{"compound": "NaFeH3", "space_group": "P63/mmc", "system": "spins parallel", "method": "LDA", "calculated band gap [eV]": 0.00}
{"compound": "tetragonal Cl5STaTl2", "space_group": "I4mm, no. 107", "method": "DD-RSH-CAM", "calculated band gap [eV]": 4.14}
{"compound": "orthorhombic BeCu2GeS4", "space_group": "Aem2, no. 39", "method": "HSE06", "calculated band gap [eV]": 2.01}
{"compound": "monoclinic MnO8Ta3", "space_group": "Cm, no. 8", "method": "HSE06", "remark": "not the ground state", "calculated band gap [eV]": 0.00}
{"compound": "monoclinic As2Ba4NPZn2", "space_group": "Pm, no. 6", "system": "(001) biaxial strain, ε = -1.5%", "method": "GW (G₀W₀@HSE06)", "remark": "doubtful: the step to a band edge, which was taken from another method's bands, may not hold here", "calculated band gap [eV]": 1.18}
{"compound": "hexagonal AuBiCa", "space_group": "P63mc, no. 186", "system": "(0001)-plane biaxial strain: +3%, cell clamped out of plane", "method": "LDA", "calculated band gap [eV]": 0.00}
{"compound": "trigonal Al5As5InP", "space_group": "P3m1, no. 156", "method": "r2SCAN+D3(BJ)", "calculated band gap [eV]": 1.39}
{"compound": "monoclinic Hf2Se6Sn", "space_group": "C2/m, no. 12", "system": "+3.6% [010]/[100] shear strain", "method": "LDA", "calculated band gap [eV]": 0.18}
{"compound": "tetragonal AlMg6Sn", "space_group": "P4/mmm, no. 123", "method": "LDA (VWN)", "calculated band gap [eV]": 0.00}
{"compound": "cubic Lu4NO3", "space_group": "Pm-3m, no. 221", "system": "in the Sc4NO3 lattice", "method": "LDA", "calculated band gap [eV]": 0.00}
{"compound": "orthorhombic ordered ZnS0.25Se0.75", "space_group": "Amm2, no. 38", "method": "LMBJ", "calculated band gap [eV]": 2.88}
{"compound": "tetragonal Pb4Se3SnTe2", "space_group": "I4mm, no. 107", "system": "(001)-plane biaxial strain: +2%, cell clamped out of plane", "method": "sX-LDA", "calculated band gap [eV]": 0.63}
{"compound": "hexagonal AgAu5", "space_group": "P-62m, no. 189", "method": "HSEsol", "calculated band gap [eV]": 0.00}
{"compound": "Ag3CuSe2", "space_group": "R32", "system": "-1% biaxial strain in the (11-20) plane", "method": "BEEF-vdW", "calculated band gap [eV]": 0.00}
{"compound": "monoclinic Al5As5InSb", "space_group": "Cm, no. 8", "method": "evGW0@r2SCAN", "calculated band gap [eV]": 1.78}
{"compound": "tetragonal CoMg2N4P", "space_group": "I-42m, no. 121", "method": "vdW-DF-C09", "calculated band gap [eV]": 0.00}
{"compound": "rhombohedral ordered In0.75Ga0.25N", "space_group": "R-3m, no. 166", "system": "at p = 5 GPa", "method": "TASK", "calculated band gap [eV]": 1.50}
{"compound": "tetragonal AgPt2", "space_group": "I4/mmm, no. 139", "method": "MN12-L", "calculated band gap [eV]": 0.00}
{"compound": "orthorhombic LaNi", "space_group": "Cmcm, no. 63", "system": "(001)-plane biaxial strain: +2%, cell clamped out of plane", "expt.": "unstrained LaNi (Cmcm): band gap 0 eV (a metal, no gap)", "method": "PBEsol", "calculated band gap [eV]": 0.00}
{"compound": "rhombohedral Mn4Pt3", "space_group": "R3, no. 146", "system": "at p = 10 GPa", "method": "HSE06", "remark": "not the ground state", "calculated band gap [eV]": 0.00}
{"compound": "trigonal BiCo2O6", "space_group": "P-31m, no. 162", "method": "HSE06", "calculated band gap [eV]": 0.00}
{"compound": "In4ZrTe4", "space_group": "P-1", "method": "HSE06", "calculated band gap [eV]": 0.00}
{"compound": "triclinic GeP4Pd2Si5", "space_group": "P1, no. 1", "system": "[010] axis strained uniaxially by -1.5%", "method": "PBEsol0", "calculated band gap [eV]": 1.02}
{"compound": "chalcopyrite CuAlS2", "space_group": "I-42d", "system": "+6.75% shear strain between [100] and [001]", "expt.": "unstrained CuAlS2 (chalcopyrite, I-42d): band gap 3.49 eV (direct)", "method": "sX-LDA", "calculated band gap [eV]": 3.07}